Computed values

Task: estimate the ωB97X-D3(BJ) result for the pre-reaction complex of the gas-phase ligand exchange Hf(C2H5)2F2 + Zn(C2H5)2 → Hf(C2H5)3F + Zn(C2H5)F (spin multiplicity 1).
Answer: r(Hf–F) of the scissile bond 1.97 Å, hafnium-fluorine bond order from Mayer analysis for the bond that the reaction breaks 0.81, r(Zn–C) of the scissile bond 2.01 Å, zinc-carbon bond order from Mayer analysis for the bond that the reaction breaks 0.80, distance between the Hf and C atoms that become bonded in the reaction 2.66 Å and Mayer bond order of the new Hf–C bond made by the reaction 0.21

Task: estimate the ωB97X-D3(BJ) result for the gas-phase formation of HfClF3 and SnCl3F from HfF4 and SnCl4 via ligand exchange.
Answer: first reactant's reacting Hf–F bond length 1.90 Å, MBO of the reacting Hf–F bond in reactant 1 0.98, atomic charge of Hf in the first reactant from Hirshfeld population analysis 1.07 e, r(Sn-Cl) for the reacting bond of reactant 2 2.28 Å, Mayer bond order of the second reactant's reacting tin–chlorine bond 1.04 and Hirshfeld partial charge on the Sn atom of the second reactant 0.56 e